Computed values

When tetragonal Ca4Bi2Te (space group I-42d) is calculated with r2SCAN+rVV10, the field gradient Vzz (Ca) is -1.25 ×10²¹ V/m², the field gradient's asymmetry (Ca) is 0.23, the quadrupole coupling size (Ca) is 1.24 MHz, the highest NQR line (Ca) is 0.264 MHz, the field gradient Vzz (Bi) is 12.2 ×10²¹ V/m² and the field gradient's asymmetry (Bi) is 0.62.
We ran r2SCAN+U on YMnF5 (space group C2/c) and found that its elastic constant (C46) is -9.8 GPa.
When K2MgPu3O12 (space group P-1) is calculated with r2SCAN+U, the magnetisation is 0.076 T.
When monoclinic V3Ni6Ga (space group P21/m) is calculated with DFT (r2SCAN), the energy of formation is -0.22 eV per atom.